Computed values

r2SCAN run on Pd2Cu3Au (#65) finished: field gradient Vzz (Pd) = 1.95 ×10²¹ V/m², field gradient's asymmetry (Pd) = 0.06, quadrupole coupling size (Pd) = 31.2 MHz, highest NQR line (Pd) = 9.35 MHz
r2SCAN run on Ba3SrY8Cu4O20 (Pm) finished: electron density of states mass = 6.5 m_e, effective density of conduction states at 300 K = 4.2e+20 per cm³, distance to the next conduction band of its spin = 0.00 eV, distance to the conduction bottom of the other spin = 0.07 eV, hole mass = 4.6 m_e, hole density of states mass = 5.8 m_e
r2SCAN run on Hf9Re4Si (#194) finished: nearest neighbours (Hf–Si) = 2.69 Å, nearest neighbours (Re–Re) = 2.69 Å, nearest neighbours (Hf–Re) = 2.87 Å
r2SCAN run on Sc4HfRu5 (#123) finished: theoretical band gap with spin-orbit coupling = 0.00 eV